DFT results

Within DFT-PBEsol, a (001) surface slab of germanium ditelluride (GeTe2) (about 12 Å thick, with selenium in place of the outermost tellurium) is found to have an ionization energy of 5.21 eV.
the ordered PbS0.75Se0.25(010) surface in P21/m, #11 (10.5 Å thin film) was studied in DFT-r2SCAN, where its ionization energy equals 4.70 eV.
Within DFT-HSE06, a neutral Se-on-Pt antisite in a sheet of HfSnPtSe6 (36-atom cell) is found to have an ionization energy of 6.37 eV.
The (010) surface plane of calcium zirconate (CaZrO3) in Cmcm, #63 (10.3 Å thin film) was studied in HISS, where its ionization energy equals 4.42 eV.
the La2Ni2O5(101) surface in P42/m, #84 (8.3 Å thin film) was studied in HISS+SOC, where its ionization energy equals 6.05 eV.
Within r2SCAN+rVV10, an isolated sheet of tellurium trioxide (TeO3) in C2/m, #12 (2L) is found to have an ionization energy of 9.61 eV.
Within TASK, the (11-20) surface plane of cadmium sulfide (CdS) in R3m, #160 (8.2 Å thin film) is found to have an ionization energy of 6.36 eV. In experiments on CdS (P63mc), the ionisation energy is 7.21 eV.
Within DFT-HSE06, the LiTl2TiCl6(10-10) surface in R-3, #148 (4.0 Å thin film) is found to have an ionization energy of 5.93 eV.
the Ag2CdSiS3Se(010) surface in Cm, #8 (3.9 Å thin film) was studied in HISS+SOC, where its ionization energy equals 6.47 eV.
the SnGe5(010) surface in P21/m, #11 (6.2 Å slab, dangling bonds saturated with H) was studied in DFT-r2SCAN, where its ionization energy equals 4.71 eV.
Within HSE12, an isolated sheet of ordered Hf0.6Ti0.4SSe in Cm, #8 (2L) is found to have an ionization energy of 6.23 eV.
Within HSE03, the ordered Mg0.5Cd0.5Te(010) surface in Cm, #8 (11.4 Å thin film) is found to have an ionization energy of 5.94 eV.